compound; space group; system; functional; remark; result
Ca-Mg-Co compound CaMgCo4; F-43m; -0.75% uniaxial strain along [001]; N12; -; net magnetic moment μ 0.84 Bohr magnetons per atom
cadmium mercury sulfide Cd5Hg3S8; P3m1; P3m1 order with 25% unlike pairs; DFT-PBEsol; -; "onset of the high-absorption region (α ≥ 10/μm) 2.203 eV; reflectance at 589 nm 23.45 %; 589 nm refractive index 2.801; 589 nm extinction coefficient 0.434; 193 nm refractive index 2.517; 193 nm extinction coefficient 1.953"
Au3PSe4; I-42m; -; vdW-DF; -; E_f 0.18 eV per atom
iron tin silicide Fe6SnSi; P4/mmm; -; DFT-PBEsol; -; "DOS near E_F (about ±0.2 eV) 0.793 states/eV per atom; degree of spin polarisation around E_F -26.26 %; maximum site-projected spin moment 2.596 μ_B"
BeMn2Se2Te; P3m1; -; MACE-MPA-0 (machine-learned potential); not the ground state; volume per atom 25.3 Å3/atom
magnesium silver scandium selenide MgAgScSe3; Cm; on the lattice of MgAgGaSe3; r2SCAN0; -; calculated energy gap 3.45 eV
C26H8Br2F14N2O4; P-1; -; HSE06+D3; -; "unit-cell parameter a 5.338 Å; theoretical density 2.135 g cm⁻³; average distance from each atom to its closest neighbor 1.287 Å; shortest Br nearest-neighbour distance 1.882 Å; distance from Br to its farthest first-shell neighbor 1.882 Å"
Au-Ni compound Au3Ni5; I-4m2; no spin; DFT-r2SCAN; -; volume per atom 13.1 Å3/atom